Within revPBE0, CdMgSTe (Pmm2) (-2.25% biaxial strain in the (100) plane, other dimensions held) is found to have a calculated band gap of 2.63 eV.

Au1 Te2 Y1 (R-3m, No. 166) was studied in evGW0@PBEsol, where its calculated band gap equals 1.68 eV.